First-principles data

As measured, unstrained InGaO3 (β-Ga2O3 type, C2/m) has a band gap of 3.3 eV (approximate). When InGaO3 in Cm (+0.8% uniaxial strain along [001]) is calculated with GGA-PBEsol, the calculated lowest direct band-gap energy E_dir is 1.227 eV. When Zn3InAlO6 in R3m (-1% uniaxial strain along [0001]) is calculated with HSE06+D3(BJ), the calculated lowest direct band-gap energy E_dir is 3.145 eV. We ran HSE06@PBE on Cd5S2Se2Te in Imm2 and found that its calculated lowest direct band-gap energy E_dir is 1.088 eV. When 2H-tungsten telluride is calculated with LDA, the calculated lowest direct band-gap energy E_dir is 0.883 eV. We ran PBE0 on ordered Hg0.5Cd0.5Se0.5Te0.5 in R3m and found that its calculated lowest direct band-gap energy E_dir is 0.888 eV. We ran HSE06 on Ti2PbSnO6 in R-3 and found that its calculated lowest direct band-gap energy E_dir is 3.101 eV. We ran HSE06 on an atomically thin sheet of BiSbSe2Te and found that its calculated lowest direct band-gap energy E_dir is 1.578 eV. When SnSSe in P-3m1 (+0.5% biaxial strain in the (0001) plane) is calculated with GW (G0W0@PBE), the calculated lowest direct band-gap energy E_dir is 1.674 eV. In experiments on unstrained WO3 (P21/c), the smallest direct gap is 3.5 eV (direct optical gap, photoelectrochemical). We ran PBE0@PBE on tungsten(VI) oxide in Cmcm (+2.4% uniaxial strain along [001]) and found that its calculated lowest direct band-gap energy E_dir is 3.421 eV. When SbBN2 in P-3m1 is calculated with HSE06@PBE, the calculated lowest direct band-gap energy E_dir is 2.712 eV. We ran PBEsol+D3(BJ) on ordered Mg0.25Cd0.25Zn0.5S in P3m1 (+1% biaxial strain in the (0001) plane) and found that its calculated lowest direct band-gap energy E_dir is 1.540 eV. When HfZrGeO6 in P3m1 is calculated with HSE06, the calculated lowest direct band-gap energy E_dir is 3.639 eV.